First-principles data

Calculations on Nb substituting for Ag (site 2 of 2) in Ag3AsS4 [Pmn21] (1 in 12) with evGW0@r2SCAN (remark: doubtful) yield a calculated widest gap near the Fermi level of 0.728 eV.
Calculations on the (110) surface plane of BeO [No. 216] (13.4 Å film) with LAK yield an ionization potential of 7.68 eV.
Calculations on a neutral vacancy on the As sublattice (next to 4 Ga) in InGa₄BAs₆ [No. 115] (24-atom cell, from the pure elements) with PET-OMat-S (machine-learned potential) yield a defect formation energy of 2.67 eV.
With DFT-HSE06, we obtain for the (110) surface plane of ScPdAuZn [No. 216] (13.5 Å film) a work function of 4.04 eV.
Calculations on Bi at the Ge position (4-fold site) in Ba₂Cu₄SnGe₃ [No. 21] (1 in 9) with r2SCAN+SOC (remark: doubtful: it includes the strain energy of another functional's geometry) yield a substitution energy of 0.03 eV.
With DFT (LDA), we obtain for the (110) surface of MnFe2CoPt2 [P4mm] (3.7 Å film) a density of states within about 0.2 eV of the Fermi level of 1.228 states/eV per atom, a spin polarisation near the Fermi level of -42.14 % and a largest spin moment on one atom of 3.638 μB.
Calculations on K substituting for Sr in SrZnF5 [C2/c] (1 in 4) with DFT-r2SCAN yield a substitution energy of 7.09 eV.
Calculations on Ga at the In position in HgInPSe [No. 160] (7.69% Ga) with DFT-HSE06 yield a calculated widest gap near the Fermi level of 0.622 eV and a calculated gap between filled and empty levels of 0.622 eV.
With DFT-PBEsol, we obtain for the (010) surface plane of Co₂P₂O₇ [No. 14] (4.8 Å film) (remark: not the ground state) an electron affinity of 5.72 eV.
Calculations on Ta₂Nb₅ [No. 139] with DFT (LDA) yield a density of states within about 0.4 eV of the Fermi level of 1.416 states/eV per atom.
Calculations on Mn at the Ir position (10-fold site) in ZrIrSn [No. 190] (1 in 12) with SCAN+rVV10 (remark: doubtful: it includes the strain energy of another functional's geometry) yield a substitution energy of 2.61 eV.
Calculations on Br at the Te position (site 7 of 7) in Bi₃Sb₃Se₂Te₇ [No. 156] (1 in 21) with PET-MAD-S 1.6+D3(BJ) (machine-learned potential) yield a substitution energy of -0.89 eV.
Calculations on B at the C position in HgZnC₄N₄Se₄ [No. 82] (1 in 8) with DFT-PBEsol yield a calculated widest gap near the Fermi level of 2.101 eV and a calculated gap between filled and empty levels of 0.139 eV.
With DFT-r2SCAN, we obtain for W at the Ti position in TiMo₂Si₂C₅ [No. 160] (1 in 4) a lattice constant a of 3.169 Å, a lattice constant c of 40.72 Å, a mean distance from the doped site to its 4 nearest neighbours of 1.977 Å and a change in volume per atom of 0.034 %.
With r2SCAN+SOC, we obtain for the (010) surface plane of Y₆N₅F [No. 12] (10.3 Å film) a density of states within about 0.2 eV of the Fermi level of 0.200 states/eV per atom.
Calculations on Sr at the Nb position in wolframite InNbO₄ (1 in 4) with AM05 (remark: doubtful: it includes the strain energy of another functional's geometry) yield a substitution energy of 8.16 eV.
With DFT-r2SCAN, we obtain for Cd substituting for In (site 2 of 7) in In7P6As [R3m] (1 in 21) a calculated widest gap near the Fermi level of 0.708 eV and a calculated gap between filled and empty levels of 0.000 eV.
Calculations on Ba6AlGa3Ge2Si2 [P1] with MACE-MPA-0 (machine-learned potential) yield a volume of 31.1 Å³ per atom.
Calculations on La2AgZn [Pm] with DFT-PBEsol yield a density of states within about 0.4 eV of the Fermi level of 1.081 states/eV per atom.
Calculations on P substituting for S (next to 3 W) in W3VS6Se2 [Imm2] (1 in 12) with HSE12s yield a density of states within about 0.4 eV of the Fermi level of 0.286 states/eV per atom.
Calculations on a neutral vacancy on the Mn sublattice (next to 7 Co and 1 Ni) in Mn₆Co₅Ni [No. 71] (24-atom cell) with DFT-r2SCAN yield a mean outward shift of the defect site's first shell of neighbours of -0.140 Å and a largest shift of a host atom of 0.179 Å.
With DFT-HSE06, we obtain for TiTa₂NbMo₄ [No. 166] a density of states within about 0.2 eV of the Fermi level of 0.862 states/eV per atom.
Calculations on Al2GaPN2 [C2] with PET-OMAD-S (machine-learned potential) yield a volume of 11.4 Å³ per atom.
Calculations on Si at the Al position (next to 2 As and 2 P) in In₆Al₂P₅As₃ [No. 1] (1 in 4) with DFT-HSE06 (remark: doubtful: it includes the strain energy of another functional's geometry) yield a substitution energy of 2.18 eV.